First-principles data

Experiment gives MnNiSb (F-43m) a band gap of 0 eV (C1_b half-Heusler, metallic, no gap).
Task: estimate the r2SCAN meta-GGA result for half-Heusler MnNiSb (space group F-43m, No. 216).
Answer: calculated band gap with spin-orbit coupling 0.00 eV

Q: What does HSE06 hybrid DFT give for a random mixed crystal of Te(O0.9375S0.0625)2 (space group P4_12_12, No. 92)?
A: The calculated band gap with spin-orbit coupling is 3.37 eV.